## fluorine substituting for oxygen in amorphous InGaZnO<sub>4</sub> generated with a cooling rate of 3 K/ps
HSE06 (relaxed in HSE06) results
remark: a learned potential made the glass; not checked against measurements; some sites trap no further electrons; some of its traps are shallow in r2SCAN, and may ionise in a larger cell
site-to-site standard deviation of the +1/-1 thermodynamic transition level: 0.24 eV